Computed values

| crystal | system | theory | remark | Bader charge on Te at the site of attack [e] | QTAIM charge of the leaving O atom [e] |
|---|---|---|---|---|---|
| TeO2 with an amorphous structure | reaction Te-O + NH3 → Te-NH2 + H-O of one molecule with one Te-O bond, before the molecule arrives, at one 1.95 Å bond selected for its low-energy transition state, attacked Te coordinated to 4 O, leaving O to 2 Te at 134° to that bond | r2SCAN+rVV10 | a learned potential made the glass | 2.31 | -1.13 |